DFT results

Task: estimate the HSE06 result for tetragonal AuMoZr2 [P4/mmm].
Answer: density of states within about 0.2 eV of the Fermi energy 0.524 states/eV per atom and average Fermi velocity 5.714 10⁵ m/s

Q: What does PBEsol give for cubic Ta [Fm-3m]?
A: The density of states within about 0.2 eV of the Fermi energy is 1.200 states/eV per atom and the average Fermi velocity is 5.758 10⁵ m/s.

Q: What does TM give for trigonal Sn2NbS5Se [P3m1] (-1.5% uniaxial strain along [11-20])?
A: The density of states within about 0.2 eV of the Fermi energy is 0.265 states/eV per atom.

Task: estimate the HSE06 result for TiIrRhAl [I-4m2] (on the lattice of TiIrRhGa).
Answer: density of states within about 0.2 eV of the Fermi energy 0.193 states/eV per atom and average Fermi velocity 8.561 10⁵ m/s

Task: estimate the rSCAN result for monoclinic Al2WTi2 [C2/m].
Answer: density of states within about 0.2 eV of the Fermi energy 0.656 states/eV per atom

Task: estimate the r²SCAN result for ScAl2P6 [P6/mmm].
Answer: density of states within about 0.2 eV of the Fermi energy 0.357 states/eV per atom

Task: estimate the GAM result for tetragonal FeRhSr2Si2 [P-4m2].
Answer: density of states within about 0.2 eV of the Fermi energy 0.717 states/eV per atom

Task: estimate the SCAN result for tetragonal Ti2YLaO6 [P4/mmm] (on the lattice of LaYSc2O6).
Answer: density of states within about 0.2 eV of the Fermi energy 0.479 states/eV per atom

Task: estimate the WC result for D0a Pt3Nb (-0.5% biaxial strain in the (100) plane).
Answer: density of states within about 0.2 eV of the Fermi energy 0.601 states/eV per atom

Task: estimate the LDA result for tetragonal RhCu4 [I4/m].
Answer: density of states within about 0.2 eV of the Fermi energy 0.500 states/eV per atom

Task: estimate the r²SCAN result for monoclinic Cr3Mo2C2 [C2/m] (-1.2% uniaxial strain along [100]) (remark: doubtful: the average over energy may be far from the value at the Fermi level itself, and can even change the other way).
Answer: density of states within about 0.2 eV of the Fermi energy 0.683 states/eV per atom

Task: estimate the r2SCAN+D3(BJ) result for hexagonal CaAs [P6_3/mmc] (started as NiAs type).
Answer: density of states within about 0.2 eV of the Fermi energy 0.754 states/eV per atom and average Fermi velocity 4.700 10⁵ m/s

Task: estimate the PBEsol result for monoclinic Cu3AuPd [C2/c].
Answer: density of states within about 0.2 eV of the Fermi energy 0.310 states/eV per atom, Voigt–Reuss–Hill shear modulus 51.64 GPa, polycrystalline Young's modulus (Hill) 141.2 GPa, Poisson's ratio from the Hill-averaged bulk and shear moduli 0.367, v_L (polycrystal) 4.447 km/s and v_t (polycrystal) 2.036 km/s

Task: estimate the PBEsol result for tetragonal NpBr4 [I4_1/amd] (remark: doubtful).
Answer: density of states within about 0.2 eV of the Fermi energy 1.504 states/eV per atom and spin polarization near E_F 100 %

Task: estimate the BLYP result for tetragonal Ga3Cu4MgCa2 [P-4m2].
Answer: density of states within about 0.2 eV of the Fermi energy 0.479 states/eV per atom

Q: What does WC give for tetragonal Al3Ru2 [I4/mmm] (+1.5% uniaxial strain along [100]) (remark: doubtful: the average over energy may be far from the value at the Fermi level itself, and can even change the other way)?
A: The density of states within about 0.2 eV of the Fermi energy is 0.258 states/eV per atom.

Task: estimate the r²SCAN result for orthorhombic CuTa [Cmcm].
Answer: density of states within about 0.2 eV of the Fermi energy 0.671 states/eV per atom, average Fermi velocity 3.892 10⁵ m/s, Voigt–Reuss–Hill shear modulus 55.49 GPa, polycrystalline Young's modulus (Hill) 151.5 GPa, Poisson's ratio from the Hill-averaged bulk and shear moduli 0.365 and v_L (polycrystal) 4.362 km/s

Q: What does revTPSS give for trigonal Ti2VSi2C5 [P3m1] (on the lattice of NbTi2Si2C5)?
A: The density of states within about 0.2 eV of the Fermi energy is 0.469 states/eV per atom, the spin polarization near E_F is 32.18 % and the largest on-site spin moment is 0.475 Bohr magnetons.

Q: What does PBEsol give for rhombohedral Fe3Si2 [R-3m] (-2.25% biaxial strain in the (0001) plane)?
A: The density of states within about 0.2 eV of the Fermi energy is 0.699 states/eV per atom, the spin polarization near E_F is -49.88 %, the largest on-site spin moment is 1.570 Bohr magnetons and the average in-plane stress (tensile positive) is -12.44 GPa.

Q: What does r²SCAN give for trigonal Pt2CeMgP2 [P-3m1]?
A: The density of states within about 0.2 eV of the Fermi energy is 1.198 states/eV per atom.

Q: What does r2SCAN+rVV10 give for orthorhombic TaO2 [Fmm2]?
A: The density of states within about 0.2 eV of the Fermi energy is 0.539 states/eV per atom and the average Fermi velocity is 2.439 10⁵ m/s.

Q: What does HSE06 give for VNi7 [P-6m2] (remark: doubtful: the average over energy may be far from the value at the Fermi level itself, and can even change the other way)?
A: The density of states within about 0.2 eV of the Fermi energy is 0.509 states/eV per atom.

Task: estimate the MS-PBEl result for trigonal Al3Ni2Ru [P-3m1] (+0.75% biaxial strain in the (11-20) plane).
Answer: density of states within about 0.2 eV of the Fermi energy 0.513 states/eV per atom

Task: estimate the LDA result for tetragonal NbTi2Sb [P4/mmm] (on the lattice of Hf2NbSb).
Answer: density of states within about 0.2 eV of the Fermi energy 0.938 states/eV per atom and average Fermi velocity 2.737 10⁵ m/s